DFT results

We ran binary-encounter-Bethe (BEB) theory on Hartree-Fock orbitals with an ωB97M-V threshold on gaseous Ir(CO)3(NO) (name: tricarbonyl(nitrosyl)iridium) (remark: not checked against measurements; Hartree-Fock's electronic state may differ from DFT's) and found that its electron-impact ionization rate coefficient (Maxwellian electrons, kT = 2 eV) is 4.5e-16 m³/s, its electron-impact ionization rate coefficient (Maxwellian electrons, kT = 3 eV) is 3e-15 m³/s, its electron-impact ionization rate coefficient (Maxwellian electrons, kT = 5 eV) is 1.7e-14 m³/s and its electron-impact ionization rate coefficient (Maxwellian electrons, kT = 10 eV) is 9e-14 m³/s.
We ran binary-encounter-Bethe (BEB) theory on Hartree-Fock orbitals with an ωB97M-V threshold on gaseous SiMe2(OiPr) (name: isopropoxodimethylsilicon) (remark: not checked against measurements) and found that its electron-impact ionization rate coefficient (Maxwellian electrons, kT = 2 eV) is 7.2e-16 m³/s, its electron-impact ionization rate coefficient (Maxwellian electrons, kT = 3 eV) is 4.2e-15 m³/s, its electron-impact ionization rate coefficient (Maxwellian electrons, kT = 5 eV) is 2.4e-14 m³/s and its electron-impact ionization rate coefficient (Maxwellian electrons, kT = 10 eV) is 1.2e-13 m³/s.
When gaseous AlMe2(PH3) (name: dimethyl(phosphine)aluminium) is calculated with binary-encounter-Bethe (BEB) theory on Hartree-Fock orbitals with an ωB97M-V threshold (remark: not checked against measurements), the electron-impact ionization rate coefficient (Maxwellian electrons, kT = 2 eV) is 2e-15 m³/s, the electron-impact ionization rate coefficient (Maxwellian electrons, kT = 3 eV) is 8.3e-15 m³/s, the electron-impact ionization rate coefficient (Maxwellian electrons, kT = 5 eV) is 3.4e-14 m³/s and the electron-impact ionization rate coefficient (Maxwellian electrons, kT = 10 eV) is 1.3e-13 m³/s.
When gaseous AlH3(AsH3) (name: (arsine)trihydridoaluminium) is calculated with binary-encounter-Bethe (BEB) theory on Hartree-Fock orbitals with an ωB97M-V threshold (remark: not checked against measurements), the electron-impact ionization rate coefficient (Maxwellian electrons, kT = 2 eV) is 3.6e-16 m³/s, the electron-impact ionization rate coefficient (Maxwellian electrons, kT = 3 eV) is 2.9e-15 m³/s, the electron-impact ionization rate coefficient (Maxwellian electrons, kT = 5 eV) is 1.8e-14 m³/s and the electron-impact ionization rate coefficient (Maxwellian electrons, kT = 10 eV) is 8.3e-14 m³/s.
When gaseous ZnMeEt (name: ethyl(methyl)zinc) is calculated with binary-encounter-Bethe (BEB) theory on Hartree-Fock orbitals with an ωB97M-V threshold (remark: not checked against measurements), the electron-impact ionization rate coefficient (Maxwellian electrons, kT = 2 eV) is 3.2e-16 m³/s, the electron-impact ionization rate coefficient (Maxwellian electrons, kT = 3 eV) is 2.5e-15 m³/s, the electron-impact ionization rate coefficient (Maxwellian electrons, kT = 5 eV) is 1.6e-14 m³/s and the electron-impact ionization rate coefficient (Maxwellian electrons, kT = 10 eV) is 8e-14 m³/s.
We ran binary-encounter-Bethe (BEB) theory on Hartree-Fock orbitals with an ωB97M-V threshold on gaseous BH2(AsH3) (name: (arsine)dihydridoboron) (remark: not checked against measurements) and found that its electron-impact ionization rate coefficient (Maxwellian electrons, kT = 2 eV) is 9.3e-16 m³/s, its electron-impact ionization rate coefficient (Maxwellian electrons, kT = 3 eV) is 4.2e-15 m³/s, its electron-impact ionization rate coefficient (Maxwellian electrons, kT = 5 eV) is 1.8e-14 m³/s and its electron-impact ionization rate coefficient (Maxwellian electrons, kT = 10 eV) is 7.2e-14 m³/s.
When gaseous In(C5Me5)Me2 (name: dimethyl(pentamethylcyclopentadienyl)indium) is calculated with binary-encounter-Bethe (BEB) theory on Hartree-Fock orbitals with an ωB97M-V threshold (remark: not checked against measurements), the electron-impact ionization rate coefficient (Maxwellian electrons, kT = 2 eV) is 2.1e-15 m³/s, the electron-impact ionization rate coefficient (Maxwellian electrons, kT = 3 eV) is 1.1e-14 m³/s, the electron-impact ionization rate coefficient (Maxwellian electrons, kT = 5 eV) is 5.5e-14 m³/s and the electron-impact ionization rate coefficient (Maxwellian electrons, kT = 10 eV) is 2.5e-13 m³/s.
We ran binary-encounter-Bethe (BEB) theory on Hartree-Fock orbitals with an ωB97M-V threshold on gaseous Mo(C6H6)(CO)3 (name: (benzene)tricarbonylmolybdenum) (remark: not checked against measurements; Hartree-Fock's electronic state may differ from DFT's) and found that its electron-impact ionization rate coefficient (Maxwellian electrons, kT = 2 eV) is 1.6e-15 m³/s, its electron-impact ionization rate coefficient (Maxwellian electrons, kT = 3 eV) is 8.4e-15 m³/s, its electron-impact ionization rate coefficient (Maxwellian electrons, kT = 5 eV) is 4e-14 m³/s and its electron-impact ionization rate coefficient (Maxwellian electrons, kT = 10 eV) is 1.8e-13 m³/s.
We ran binary-encounter-Bethe (BEB) theory on Hartree-Fock orbitals with an ωB97M-V threshold on gaseous SiF3(OSiH3) (name: trifluoro(siloxy)silane) (remark: not checked against measurements) and found that its electron-impact ionization rate coefficient (Maxwellian electrons, kT = 2 eV) is 6.7e-17 m³/s, its electron-impact ionization rate coefficient (Maxwellian electrons, kT = 3 eV) is 7.8e-16 m³/s, its electron-impact ionization rate coefficient (Maxwellian electrons, kT = 5 eV) is 6.9e-15 m³/s and its electron-impact ionization rate coefficient (Maxwellian electrons, kT = 10 eV) is 4.7e-14 m³/s.
We ran binary-encounter-Bethe (BEB) theory on Hartree-Fock orbitals with an ωB97M-V threshold on gaseous InMe2(hfac) (name: (hexafluoroacetylacetonato)dimethylindium) (remark: not checked against measurements) and found that its electron-impact ionization rate coefficient (Maxwellian electrons, kT = 2 eV) is 2.8e-16 m³/s, its electron-impact ionization rate coefficient (Maxwellian electrons, kT = 3 eV) is 2.5e-15 m³/s, its electron-impact ionization rate coefficient (Maxwellian electrons, kT = 5 eV) is 1.9e-14 m³/s and its electron-impact ionization rate coefficient (Maxwellian electrons, kT = 10 eV) is 1.2e-13 m³/s.
When gaseous Al(SiH3)Cl (name: chloro(silyl)aluminium) is calculated with binary-encounter-Bethe (BEB) theory on Hartree-Fock orbitals with an ωB97M-V threshold (remark: not checked against measurements), the electron-impact ionization rate coefficient (Maxwellian electrons, kT = 2 eV) is 7e-16 m³/s, the electron-impact ionization rate coefficient (Maxwellian electrons, kT = 3 eV) is 4.1e-15 m³/s, the electron-impact ionization rate coefficient (Maxwellian electrons, kT = 5 eV) is 2.2e-14 m³/s and the electron-impact ionization rate coefficient (Maxwellian electrons, kT = 10 eV) is 9.5e-14 m³/s.
We ran binary-encounter-Bethe (BEB) theory on Hartree-Fock orbitals with an ωB97M-V threshold on gaseous ClO3F (name: fluorotrioxochlorine) (remark: not checked against measurements) and found that its electron-impact ionization rate coefficient (Maxwellian electrons, kT = 2 eV) is 1.5e-17 m³/s, its electron-impact ionization rate coefficient (Maxwellian electrons, kT = 3 eV) is 2.4e-16 m³/s, its electron-impact ionization rate coefficient (Maxwellian electrons, kT = 5 eV) is 2.8e-15 m³/s and its electron-impact ionization rate coefficient (Maxwellian electrons, kT = 10 eV) is 2.4e-14 m³/s.
We ran binary-encounter-Bethe (BEB) theory on Hartree-Fock orbitals with an ωB97M-V threshold on gaseous Zr(NH2)2 (name: diamidozirconium) (remark: not checked against measurements; its ionization threshold is unsure; Hartree-Fock's electronic state may differ from DFT's; a ground state's spin is unsure; spin-contaminated) and found that its electron-impact ionization rate coefficient (Maxwellian electrons, kT = 2 eV) is 1.9e-15 m³/s, its electron-impact ionization rate coefficient (Maxwellian electrons, kT = 3 eV) is 8e-15 m³/s, its electron-impact ionization rate coefficient (Maxwellian electrons, kT = 5 eV) is 3e-14 m³/s and its electron-impact ionization rate coefficient (Maxwellian electrons, kT = 10 eV) is 1e-13 m³/s.
When gaseous ZnEt(NCO) (name: ethyl(isocyanato)zinc) is calculated with binary-encounter-Bethe (BEB) theory on Hartree-Fock orbitals with an ωB97M-V threshold (remark: not checked against measurements), the electron-impact ionization rate coefficient (Maxwellian electrons, kT = 2 eV) is 1.8e-16 m³/s, the electron-impact ionization rate coefficient (Maxwellian electrons, kT = 3 eV) is 1.7e-15 m³/s, the electron-impact ionization rate coefficient (Maxwellian electrons, kT = 5 eV) is 1.3e-14 m³/s and the electron-impact ionization rate coefficient (Maxwellian electrons, kT = 10 eV) is 7.2e-14 m³/s.
When gaseous GeH3Ph (name: phenylgermane) is calculated with binary-encounter-Bethe (BEB) theory on Hartree-Fock orbitals with an ωB97M-V threshold (remark: not checked against measurements), the electron-impact ionization rate coefficient (Maxwellian electrons, kT = 2 eV) is 5.6e-16 m³/s, the electron-impact ionization rate coefficient (Maxwellian electrons, kT = 3 eV) is 4.1e-15 m³/s, the electron-impact ionization rate coefficient (Maxwellian electrons, kT = 5 eV) is 2.5e-14 m³/s and the electron-impact ionization rate coefficient (Maxwellian electrons, kT = 10 eV) is 1.2e-13 m³/s.
When gaseous IrCl2(OH) (name: dichloro(hydroxo)iridium) is calculated with binary-encounter-Bethe (BEB) theory on Hartree-Fock orbitals with an ωB97M-V threshold (remark: not checked against measurements; Hartree-Fock's electronic state may differ from DFT's; a ground state's spin is unsure), the electron-impact ionization rate coefficient (Maxwellian electrons, kT = 2 eV) is 2.7e-16 m³/s, the electron-impact ionization rate coefficient (Maxwellian electrons, kT = 3 eV) is 2.3e-15 m³/s, the electron-impact ionization rate coefficient (Maxwellian electrons, kT = 5 eV) is 1.5e-14 m³/s and the electron-impact ionization rate coefficient (Maxwellian electrons, kT = 10 eV) is 8.4e-14 m³/s.
When gaseous InH2(OiPr) (name: dihydrido(isopropoxo)indium) is calculated with binary-encounter-Bethe (BEB) theory on Hartree-Fock orbitals with an ωB97M-V threshold (remark: not checked against measurements), the electron-impact ionization rate coefficient (Maxwellian electrons, kT = 2 eV) is 3.8e-16 m³/s, the electron-impact ionization rate coefficient (Maxwellian electrons, kT = 3 eV) is 3e-15 m³/s, the electron-impact ionization rate coefficient (Maxwellian electrons, kT = 5 eV) is 1.9e-14 m³/s and the electron-impact ionization rate coefficient (Maxwellian electrons, kT = 10 eV) is 9.9e-14 m³/s.
When gaseous NiCl2(py) (name: dichloro(pyridine)nickel) is calculated with binary-encounter-Bethe (BEB) theory on Hartree-Fock orbitals with an ωB97M-V threshold (remark: not checked against measurements; Hartree-Fock's electronic state may differ from DFT's), the electron-impact ionization rate coefficient (Maxwellian electrons, kT = 2 eV) is 3.9e-16 m³/s, the electron-impact ionization rate coefficient (Maxwellian electrons, kT = 3 eV) is 3.5e-15 m³/s, the electron-impact ionization rate coefficient (Maxwellian electrons, kT = 5 eV) is 2.4e-14 m³/s and the electron-impact ionization rate coefficient (Maxwellian electrons, kT = 10 eV) is 1.3e-13 m³/s.
When gaseous SnMe2Br (name: bromodimethyltin) is calculated with binary-encounter-Bethe (BEB) theory on Hartree-Fock orbitals with an ωB97M-V threshold (remark: not checked against measurements), the electron-impact ionization rate coefficient (Maxwellian electrons, kT = 2 eV) is 6.6e-16 m³/s, the electron-impact ionization rate coefficient (Maxwellian electrons, kT = 3 eV) is 4.4e-15 m³/s, the electron-impact ionization rate coefficient (Maxwellian electrons, kT = 5 eV) is 2.5e-14 m³/s and the electron-impact ionization rate coefficient (Maxwellian electrons, kT = 10 eV) is 1.1e-13 m³/s.
We ran binary-encounter-Bethe (BEB) theory on Hartree-Fock orbitals with an ωB97M-V threshold on gaseous IrCp(C2H4)2 (name: (cyclopentadienyl)bis(ethylene)iridium) (remark: not checked against measurements; Hartree-Fock's electronic state may differ from DFT's) and found that its electron-impact ionization rate coefficient (Maxwellian electrons, kT = 2 eV) is 1.2e-15 m³/s, its electron-impact ionization rate coefficient (Maxwellian electrons, kT = 3 eV) is 7.6e-15 m³/s, its electron-impact ionization rate coefficient (Maxwellian electrons, kT = 5 eV) is 4.2e-14 m³/s and its electron-impact ionization rate coefficient (Maxwellian electrons, kT = 10 eV) is 2e-13 m³/s.
When gaseous GaMe(NMe2) (name: (dimethylamido)(methyl)gallium) is calculated with binary-encounter-Bethe (BEB) theory on Hartree-Fock orbitals with an ωB97M-V threshold (remark: not checked against measurements), the electron-impact ionization rate coefficient (Maxwellian electrons, kT = 2 eV) is 6.9e-16 m³/s, the electron-impact ionization rate coefficient (Maxwellian electrons, kT = 3 eV) is 4e-15 m³/s, the electron-impact ionization rate coefficient (Maxwellian electrons, kT = 5 eV) is 2.1e-14 m³/s and the electron-impact ionization rate coefficient (Maxwellian electrons, kT = 10 eV) is 1e-13 m³/s.
We ran binary-encounter-Bethe (BEB) theory on Hartree-Fock orbitals with an ωB97M-V threshold on gaseous SiH3(StBu) (name: (tert-butanethiolato)silane) (remark: not checked against measurements) and found that its electron-impact ionization rate coefficient (Maxwellian electrons, kT = 2 eV) is 4.8e-16 m³/s, its electron-impact ionization rate coefficient (Maxwellian electrons, kT = 3 eV) is 3.7e-15 m³/s, its electron-impact ionization rate coefficient (Maxwellian electrons, kT = 5 eV) is 2.4e-14 m³/s and its electron-impact ionization rate coefficient (Maxwellian electrons, kT = 10 eV) is 1.3e-13 m³/s.
We ran binary-encounter-Bethe (BEB) theory on Hartree-Fock orbitals with an ωB97M-V threshold on gaseous ScH2(OH) (name: dihydrido(hydroxo)scandium) (remark: not checked against measurements; Hartree-Fock's electronic state may differ from DFT's) and found that its electron-impact ionization rate coefficient (Maxwellian electrons, kT = 2 eV) is 2.7e-16 m³/s, its electron-impact ionization rate coefficient (Maxwellian electrons, kT = 3 eV) is 2e-15 m³/s, its electron-impact ionization rate coefficient (Maxwellian electrons, kT = 5 eV) is 1.2e-14 m³/s and its electron-impact ionization rate coefficient (Maxwellian electrons, kT = 10 eV) is 5.3e-14 m³/s.
When gaseous GaCl(OEt) (name: chloro(ethoxo)gallium) is calculated with binary-encounter-Bethe (BEB) theory on Hartree-Fock orbitals with an ωB97M-V threshold (remark: not checked against measurements), the electron-impact ionization rate coefficient (Maxwellian electrons, kT = 2 eV) is 2.6e-16 m³/s, the electron-impact ionization rate coefficient (Maxwellian electrons, kT = 3 eV) is 2.2e-15 m³/s, the electron-impact ionization rate coefficient (Maxwellian electrons, kT = 5 eV) is 1.5e-14 m³/s and the electron-impact ionization rate coefficient (Maxwellian electrons, kT = 10 eV) is 8.1e-14 m³/s.
When gaseous [GaF3]2 (name: gallium trifluoride dimer) is calculated with binary-encounter-Bethe (BEB) theory on Hartree-Fock orbitals with an ωB97M-V threshold (remark: not checked against measurements; its ionization threshold is unsure), the electron-impact ionization rate coefficient (Maxwellian electrons, kT = 2 eV) is 1.1e-17 m³/s, the electron-impact ionization rate coefficient (Maxwellian electrons, kT = 3 eV) is 2.4e-16 m³/s, the electron-impact ionization rate coefficient (Maxwellian electrons, kT = 5 eV) is 3.4e-15 m³/s and the electron-impact ionization rate coefficient (Maxwellian electrons, kT = 10 eV) is 3.3e-14 m³/s.
When gaseous SnMe3(acac) (name: (acetylacetonato)trimethyltin) is calculated with binary-encounter-Bethe (BEB) theory on Hartree-Fock orbitals with an ωB97M-V threshold (remark: not checked against measurements), the electron-impact ionization rate coefficient (Maxwellian electrons, kT = 2 eV) is 6.4e-16 m³/s, the electron-impact ionization rate coefficient (Maxwellian electrons, kT = 3 eV) is 4.9e-15 m³/s, the electron-impact ionization rate coefficient (Maxwellian electrons, kT = 5 eV) is 3.2e-14 m³/s and the electron-impact ionization rate coefficient (Maxwellian electrons, kT = 10 eV) is 1.7e-13 m³/s.
When gaseous CuBr (name: copper monobromide) is calculated with binary-encounter-Bethe (BEB) theory on Hartree-Fock orbitals with an ωB97M-V threshold (remark: not checked against measurements; its ionization threshold is unsure; Hartree-Fock's electronic state may differ from DFT's), the electron-impact ionization rate coefficient (Maxwellian electrons, kT = 2 eV) is 4.3e-16 m³/s, the electron-impact ionization rate coefficient (Maxwellian electrons, kT = 3 eV) is 2.9e-15 m³/s, the electron-impact ionization rate coefficient (Maxwellian electrons, kT = 5 eV) is 1.5e-14 m³/s and the electron-impact ionization rate coefficient (Maxwellian electrons, kT = 10 eV) is 6.5e-14 m³/s.
We ran binary-encounter-Bethe (BEB) theory on Hartree-Fock orbitals with an ωB97M-V threshold on gaseous GeH2(NMe2) (name: (dimethylamido)dihydridogermanium) (remark: not checked against measurements) and found that its electron-impact ionization rate coefficient (Maxwellian electrons, kT = 2 eV) is 6.3e-16 m³/s, its electron-impact ionization rate coefficient (Maxwellian electrons, kT = 3 eV) is 3.6e-15 m³/s, its electron-impact ionization rate coefficient (Maxwellian electrons, kT = 5 eV) is 1.9e-14 m³/s and its electron-impact ionization rate coefficient (Maxwellian electrons, kT = 10 eV) is 8.9e-14 m³/s.
We ran binary-encounter-Bethe (BEB) theory on Hartree-Fock orbitals with an ωB97M-V threshold on gaseous Lu(OH)3 (name: trihydroxolutetium) (remark: not checked against measurements; Hartree-Fock's electronic state may differ from DFT's) and found that its electron-impact ionization rate coefficient (Maxwellian electrons, kT = 2 eV) is 1.3e-16 m³/s, its electron-impact ionization rate coefficient (Maxwellian electrons, kT = 3 eV) is 1.3e-15 m³/s, its electron-impact ionization rate coefficient (Maxwellian electrons, kT = 5 eV) is 9.6e-15 m³/s and its electron-impact ionization rate coefficient (Maxwellian electrons, kT = 10 eV) is 5.5e-14 m³/s.
When gaseous GaBr3(py) (name: tribromo(pyridine)gallium) is calculated with binary-encounter-Bethe (BEB) theory on Hartree-Fock orbitals with an ωB97M-V threshold (remark: not checked against measurements), the electron-impact ionization rate coefficient (Maxwellian electrons, kT = 2 eV) is 7.4e-16 m³/s, the electron-impact ionization rate coefficient (Maxwellian electrons, kT = 3 eV) is 6.1e-15 m³/s, the electron-impact ionization rate coefficient (Maxwellian electrons, kT = 5 eV) is 3.8e-14 m³/s and the electron-impact ionization rate coefficient (Maxwellian electrons, kT = 10 eV) is 1.9e-13 m³/s.
We ran binary-encounter-Bethe (BEB) theory on Hartree-Fock orbitals with an ωB97M-V threshold on gaseous HMe-amd (name: N,N'-dimethylacetamidine) (remark: not checked against measurements) and found that its electron-impact ionization rate coefficient (Maxwellian electrons, kT = 2 eV) is 4.4e-16 m³/s, its electron-impact ionization rate coefficient (Maxwellian electrons, kT = 3 eV) is 3e-15 m³/s, its electron-impact ionization rate coefficient (Maxwellian electrons, kT = 5 eV) is 1.8e-14 m³/s and its electron-impact ionization rate coefficient (Maxwellian electrons, kT = 10 eV) is 9.5e-14 m³/s.
When gaseous SnH(NMe2) (name: (dimethylamido)hydridotin) is calculated with binary-encounter-Bethe (BEB) theory on Hartree-Fock orbitals with an ωB97M-V threshold (remark: not checked against measurements), the electron-impact ionization rate coefficient (Maxwellian electrons, kT = 2 eV) is 7.4e-16 m³/s, the electron-impact ionization rate coefficient (Maxwellian electrons, kT = 3 eV) is 4.5e-15 m³/s, the electron-impact ionization rate coefficient (Maxwellian electrons, kT = 5 eV) is 2.3e-14 m³/s and the electron-impact ionization rate coefficient (Maxwellian electrons, kT = 10 eV) is 1e-13 m³/s.